With PET-OMAD-S (machine-learned potential), we obtain for B2C2Ca (I4/mcm) (remark: without LO-TO splitting) an ω_max(Γ) of 1308 cm^-1.
With BEEF-vdW, we obtain for BaFeO3 (Pm-3m) a lowest zone-center optical phonon frequency (negative if imaginary) of 72.50 cm^-1.